Calculations on valence-band holes in cesium hexachloroplumbate(IV) in Fm-3m with HSE06 with spin–orbit coupling yield a Seebeck coefficient at 600 K (doping 1e+18 per cm³) of 849 μV/K, a Seebeck coefficient at 600 K (doping 1e+19 per cm³) of 651 μV/K, a Seebeck coefficient at 600 K (doping 1e+20 per cm³) of 453 μV/K and a Seebeck coefficient at 600 K (doping 1e+21 per cm³) of 258 μV/K.
Calculations on CaIrAl in Pbcm with r²SCAN yield a quadrupole coupling size (Ir) of 328 MHz and a highest NQR line (Ir) of 168 MHz.